formula  system  functional  remark  result
elementary step O2* → 2O* on Ir(211) with an O precoverage of 9.1 × 10¹⁴ atoms/cm²  1.09 nm² surface supercell  optB88-vdW//rev-vdW-DF2  not checked against measurements; the layer rearranges into a higher form than its reference, and a lower one may exist; the layer has a lower arrangement that the search missed; the search may have missed a lower arrangement of the layer  reaction energy (each species adsorbed separately) -1.30 eV
reaction Ru(C6H6)(chd)* → Ru(chd)* + C6H6* on Al/Ru-terminated RuAl(110)  chd: 1,3-cyclohexadiene  r2SCAN+rVV10//rev-vdW-DF2  this method puts whole depositions too far uphill; the slab's lower magnetic state isn't used  reaction energy (each species adsorbed separately) -2.44 eV
bare Si(001)-(2×1) surface, biaxial strain −1.5%  reaction Sb (adatom) + Si (top layer) → Sb (top layer) + Si (adatom) (an adatom's exchange into the top layer), surface cell area 2.29 nm²  HSE06-D3(BJ)//r2SCAN+rVV10  not checked against measurements  reaction energy -0.33 eV
(01-12) surface of α-AlF3 at its pentacoordinate site  ligand transfer F* + BCl3 → Cl* + BFCl2, which hands Cl to a top Al atom (originally bonded to 5 F; already with 1 Cl in place of as many F), surface unit cell of 1.92 nm²  r2SCAN+rVV10  not checked against measurements; other bonds change too; the ligand ends on another atom  reaction energy (from the most strongly bound state found to the separated products) 1.21 eV
scission of surface-bound Al(CH3)F into surface-bound AlF and CH3 on Rh(100)  -  optB88-vdW//rev-vdW-DF2  this method puts whole depositions too far uphill  reaction energy (each species adsorbed separately) -0.65 eV
fluorinated β-Ga2O3(010) with 2.9 terminal and 8.7 bridging F per nm²  etch step *GaF2 + *O + HF(g) + H2O(g) → *GaF2-F + *O-H + H2O(g) (HF splitting its H-F bond over GaF2 and O, with H2O as the proton's relay), at a site with one Ga that starts bonded to F at 1.75, F at 1.99, O at 1.87, O at 1.87 and O at 2.05 Å, 1.37 nm² cell  rev-vdW-DF2//r2SCAN+rVV10  not checked against measurements; the product is barely a minimum; the surface is metastable, as it has a lower form  reaction energy (from the separated reactants to the adsorbed products, before desorption) -1.13 eV; desorption energy of the gaseous product 0.75 eV
reaction Zr(MeCp)* → Zr(cyclo[C(CH2)CHCHCHCH])* + H* on Al-terminated D023-ZrAl3(110)  -  RPBE//rev-vdW-DF2  this method puts whole depositions too far uphill  reaction energy (each species adsorbed separately) 0.44 eV
amorphous Hf2Si2O5N2 network  reaction Hf-O + HBr → Hf-Br + H-O of one molecule with one Hf-O bond, at one 2.05 Å bond picked for a low transition state, with the attacked Hf bonded to 4 O and 1 N, and the leaving O to 1 Si and 1 Hf at an angle of 139° to the bond  r2SCAN on r2SCAN+rVV10 geometries  the same calculation in r2SCAN+rVV10 missed its lab check on reaction energies; a learned potential made the glass; other bonds change too; the search is unsure in glasses with a metal; the molecule splits at another bond first; the attacked bond doesn't fully break  reaction energy (from the free gas and the empty glass, negative if favourable) -0.84 eV
SiCl3I* → SiCl3* + I* on Si/Ti-terminated Ti5Si3(0001)  -  RPBE//rev-vdW-DF2  not checked against measurements; the program warned about an electronic state  reaction energy (each species adsorbed separately) -2.28 eV
AlHCl* → AlH* + Cl* step on the (101) face of Al/Cu-terminated θ-CuAl2  -  r2SCAN+rVV10//rev-vdW-DF2  this method puts whole depositions too far uphill  reaction energy (each species adsorbed separately) -0.02 eV
NiSi(010) surface step SiHCl3(ad) → SiCl3(ad) + H(ad) (Ni/Si-terminated, cell edges b < a < c)  -  optB88-vdW//rev-vdW-DF2  not checked against measurements  reaction energy (each species adsorbed separately) -0.56 eV
F-covered GaN(0001) having three F atoms for each four uppermost Ga  etch step *GaF2 + *N + HF(g) + H2O(g) → *GaF2-F + *N-H + H2O(g), where F is shared with Ga (HF splitting its H-F bond over GaF2 and N, with H2O as the proton's relay), surface unit cell of 1.05 nm²  HSE06-D3(BJ)//r2SCAN+rVV10  not checked against measurements; other bonds change too; the polar slab has an unscreened field  reaction energy (from the separated reactants to the separated products) -0.64 eV
CH3CH2I(a) → CH3CHI(a) + H(a) on the Pt(111) facet  -  r2SCAN+rVV10//rev-vdW-DF2  not checked against measurements  reaction energy (each species adsorbed separately) -0.44 eV
reaction N2H4* + Br* → NH2NH* + HBr* on Mo(321) precovered with 6.3 Br per nm²  1.11 nm² surface supercell  r2SCAN+rVV10//rev-vdW-DF2  not checked against measurements  reaction energy (each species adsorbed separately) 1.35 eV
clean (110) surface of InP  reaction CBr4(g) → CBr3* + Br* (dissociative adsorption; CBr3 goes to the P atom and Br to the In atom) at two top atoms that face each other across a trough (bare In and bare P), surface cell area 1.47 nm²  r2SCAN+rVV10  not checked against measurements; other bonds change too  reaction energy (from the separated reactants to the product) -2.12 eV
hydroxylated bixbyite In2O3(111), with 3.4 bridging OH per nm²  reaction O-H* + In(EtCp) → O-In* + EtCpH (first ligand exchange), 1.78 nm² cell  RPBE//r2SCAN+rVV10  not checked against measurements  reaction energy (from the separated reactants to the separated products) 0.32 eV; reaction energy (from the separated reactants to the separated products, at the best site found) -0.10 eV; reaction energy (from the separated reactants to the adsorbed products, before desorption) 0.80 eV; desorption energy of the gaseous product -0.48 eV
surface step dmap* + CH3CH2OH* → Hdmap* + CH3CH2O* over the (111) facet of Cu  Hdmap: 1-dimethylamino-2-propanol, dmap: 1-dimethylamino-2-propoxide  rev-vdW-DF2  not checked against measurements  reaction energy (each species adsorbed separately) 0.20 eV
the reaction HI* → H* + I* on Al/Rh-terminated RhAl(110) precovered with 4.9 I per nm²  1.01 nm² cell  optB88-vdW//rev-vdW-DF2  not checked against measurements; an adsorbed state may be short-lived  reaction energy (each species adsorbed separately) -1.05 eV
clean (110) surface of IrO2  etch step *OH + *OH → *O + H2O(g) (H2O forming from OH and a neighbouring OH; once the site has reacted with 2 HCl), surface unit cell of 1.20 nm²  r2SCAN+rVV10  not checked against measurements; other bonds change too; the initial surface may have a lower form  reaction energy (to the separated products, at the best site found) 2.65 eV
bond scission of adsorbed Al(CH2CHCH2)(C2H5)2 that gives Al(CH2CHCH2)(C2H5)* and C2H5* on the Al-terminated (100) surface of NiAl  -  rev-vdW-DF2  this method puts whole depositions too far uphill  reaction energy (each species adsorbed separately) -0.71 eV
reaction H2* + I* → HI* + H* on Sc/Si-terminated ScSi(010) (axes c < a < b)  -  optB88-vdW//rev-vdW-DF2  not checked against measurements  reaction energy (each species adsorbed separately) 1.91 eV
F-terminated Ge(110) with one F per top-layer Ge atom  etch step (*Ge)(*GeF)GeF2 + H(g) → (*GeF)GeHF2 + *Ge• (H• breaking the Ge-Ge back bond; once the site has reacted with 1 F2), surface unit cell of 1.36 nm²  r2SCAN+rVV10  not checked against measurements  reaction energy (from the separated reactants to the product) -1.95 eV
amorphous Al3O3N  reaction Al-N + NH3 → Al-NH2 + H-N of one molecule with one Al-N bond, at one 2.04 Å bond picked as typical, with the attacked Al bonded to 4 O and 1 N, and the leaving N to 4 Al at angles of 108°, 117° and 124° to the bond  r2SCAN on r2SCAN+rVV10 geometries  the same calculation in r2SCAN+rVV10 missed its lab check on reaction energies; a learned potential made the glass; other bonds change too; the search is unsure in glasses with a metal; the molecule splits at another bond first  reaction energy (from the free gas and the empty glass, negative if favourable) 2.08 eV
Ti(0001) with a terrace I density of 3.4 per nm²  etch step *TiI + *I → TiI2(g) (the Ti is an adatom, and takes I from the terrace), surface unit cell of 1.19 nm²  RPBE//r2SCAN+rVV10  not checked against measurements; its electronic state is in doubt; r2SCAN+rVV10's magnetism here may be an artefact  reaction energy (to the adsorbed product in its lowest form found) -0.15 eV
surface step HCl_ads → Cl_ads + H_ads on NbSi2(10-12) (Si-terminated) with 13.7 O per nm² preadsorbed  1.53 nm² surface supercell  rev-vdW-DF2  not checked against measurements; the surface itself rearranges; the layer rearranges into a lower form than its reference; an adsorbed state may be short-lived; only a state on top of the layer, and a chemisorbed one may have been missed; the layer has a lower arrangement that the search missed; may include a further rebuilding of the surface  reaction energy (each species adsorbed separately) -2.20 eV
otherwise clean Ge(111)-(2×2) with adatoms  reaction CH3* + H* → CH4(g) (recombinative desorption) at an adatom and the nearest rest atom (Ge-CH3 and Sn-H), surface cell area 1.66 nm²  RPBE//r2SCAN+rVV10  not checked against measurements  reaction energy (to the separated products) -0.66 eV; reaction energy (to the adsorbed products, before desorption) -0.65 eV; desorption energy of the gaseous product -0.01 eV
amorphous Si3N4 with 4.3 NH2 and 4.3 NH per nm²  etch step (*N)3Si(NH2) + HF(g) → (*N)3SiF + NH3(g) (HF replacing NH2, with a neighbouring group of the surface as the proton's relay), at the Si that starts bonded to N at 1.72, N at 1.75, N at 1.77 and N at 1.77 Å, whose 1.72 Å bond breaks, 1.16 nm² cell  rev-vdW-DF2//r2SCAN+rVV10  not checked against measurements; its edge-sharing tetrahedra may be unusually reactive; one patch of a glass that a learned potential made; one site of one small amorphous model; the surface is metastable, as it has a lower form  reaction energy (from the separated reactants to the separated products) -0.98 eV; reaction energy (from the separated reactants to the adsorbed products, before desorption) -1.19 eV; desorption energy of the gaseous product 0.21 eV
N2 dissociation (N2* → 2 N*) on Ru(10-15) with 8.9 preadsorbed NH per nm²  1.35 nm² surface supercell  optB88-vdW//rev-vdW-DF2  not checked against measurements; the layer rearranges into a higher form than its reference, and a lower one may exist  reaction energy (each species adsorbed separately) 0.18 eV
reaction Al(Me-amd)I2* → Al(Me-amd)I* + I* on Al/Cu-terminated η2-CuAl(001) (axes b < c < a)  Me-amd: N,N'-dimethylacetamidinate  optB88-vdW//rev-vdW-DF2  this method puts whole depositions too far uphill  reaction energy (each species adsorbed separately) -0.23 eV
amorphous InGaZnO4 network  reaction Zn-O + NH3 → Zn-NH2 + H-O of one molecule with one Zn-O bond, representative site with a 1.97 Å Zn–O bond, target Zn bound to 5 O, leaving O bound to 1 Ga, 1 Zn and 1 In inclined at 99° and 126° to the bond  PBE0-D3(BJ) on r2SCAN+rVV10 geometries  the same calculation in r2SCAN+rVV10 missed its lab check on reaction energies; a learned potential made the glass; other bonds change too; the search is unsure in glasses with a metal; the attacked bond doesn't fully break  reaction energy (from the free gas and the empty glass, negative if favourable) 1.37 eV
clean α-quartz SiO2(0001) with its dangling bonds closed by Si-O-Si linkages  reaction H2S → SH* + H* (dissociative adsorption), 1.44 nm² surface cell  r2SCAN+rVV10  not checked against measurements  reaction energy (from the separated reactants to the product, at the best site found) -0.15 eV
diamond(111) fully capped with H (one H per top C, 1.0 ML)  etch step (*C)2CH2 → the surface without it + CH2(g) (CH2 leaving; once the site has reacted with 1 H2), 0.88 nm² supercell  rev-vdW-DF2//r2SCAN+rVV10  r2SCAN+rVV10 missed its lab check on desorption  reaction energy (to the separated products) 4.10 eV